Task: estimate the r2SCAN result for Ir in Fm-3m (in shear on (110) along [1-10], other stresses relaxed) (remark: past the first instability in r2SCAN).
Answer: shear-induced dilatation at 14% shear strain 0.9 %, shear-induced dilatation at 17.5% shear strain 1.4 %, shear-induced dilatation at 21% shear strain 2.0 %, shear-induced dilatation at 24.5% shear strain 2.6 %, shear-induced dilatation at 28% shear strain 3.3 % and shear-induced dilatation at 29.8% shear strain 3.7 %

Q: What does r2SCAN give for InP in F-43m, No. 216 (under uniaxial compression along [111], all other stress components relaxed)?
A: The relative volume change at 0.8% compressive strain is -0.5 %, the relative volume change at 2% compressive strain is -1.1 %, the relative volume change at 4% compressive strain is -2.1 %, the relative volume change at 6% compressive strain is -3.2 %, the relative volume change at 8% compressive strain is -4.2 % and the relative volume change at 10% compressive strain is -5.2 %.

Q: What does r2SCAN give for Cu in Fm-3m (in compression along [111], other stresses relaxed)?
A: The relative volume change at 0.8% compressive strain is -0.4 %, the relative volume change at 2% compressive strain is -0.9 %, the relative volume change at 4% compressive strain is -1.6 %, the relative volume change at 6% compressive strain is -2.1 %, the relative volume change at 8% compressive strain is -2.4 % and the relative volume change at 10% compressive strain is -2.3 %.

Q: What does r2SCAN give for Al in Fm-3m, No. 225 (stretched along [110], otherwise unconstrained)?
A: The relative change in volume ΔV/V0 under 15% tensile strain is 5.1 % and the relative change in volume ΔV/V0 under 17.5% tensile strain is 5.5 %.